- tetragonal Ga₄AlAs₅ in #82: PBEsol min. optical phonon freq. at Γ (imag. as negative) 86.81 cm^-1